{"formula": "GeSiCSn", "sg": "No. 156", "case": "(11-20) surface plane, film 5.6 angstroms in thickness", "xc": "PBE+D3(BJ)", "work function [eV]": 4.88}
{"formula": "Ba4HgCdSn2", "sg": "R-3m", "case": "(10-10) surface, 6.9 Å film", "xc": "GGA-PBE", "work function [eV]": 2.71}
{"formula": "ThCd2", "sg": "No. 191", "case": "(11-20) surface plane, film 12.6 angstroms in thickness", "xc": "GGA-PBEsol", "work function [eV]": 4.00}
{"formula": "ZnAl3C3", "sg": "No. 160", "case": "(11-20) surface plane, film 6.8 angstroms in thickness", "xc": "LDA", "work function [eV]": 5.01}
{"formula": "TlGaSeTe", "sg": "No. 160", "case": "two-dimensional structure, 3L", "xc": "r2SCAN+D3(BJ)", "remark": "doubtful", "work function [eV]": 3.82}
{"formula": "ordered NbAs0.5P0.5", "sg": "No. 44", "case": "(010) surface plane, film 6.8 angstroms in thickness", "xc": "WC+SOC", "work function [eV]": 4.65}
{"formula": "ZrSnS2Se2", "sg": "No. 10", "case": "two-dimensional structure, 1L", "xc": "PBE+D3(BJ)", "remark": "doubtful", "work function [eV]": 6.15}
{"formula": "W2Mo5", "sg": "No. 12", "case": "(100) surface plane, film 9.4 angstroms in thickness", "xc": "GGA-PBEsol", "work function [eV]": 4.15}
{"formula": "HfTiSi2", "sg": "Pmc21", "case": "(010) surface, 10.2 Å film", "xc": "r²SCAN", "work function [eV]": 3.97}
{"formula": "BiSb3Se3Te3", "case": "neutral Se on the Sb site (Se_Sb) (next to 1 Se and 5 Te) in a sheet, supercell of 20 atoms", "xc": "PBEsol+D3(BJ)", "remark": "doubtful", "work function [eV]": 5.49}
{"formula": "AuCuAl4", "sg": "No. 97", "case": "(100) surface plane, film 9.2 angstroms in thickness", "xc": "GGA-PBEsol", "work function [eV]": 4.16}
{"formula": "ordered Zr0.5Ti0.5Si", "case": "(100)-cut slab, slab thickness of about 8 Å, indexed in the ordered cell, Ti atoms nearest the surface replaced with Ta", "xc": "HSE", "remark": "doubtful: this k-mesh is coarse for a metal", "work function [eV]": 3.75}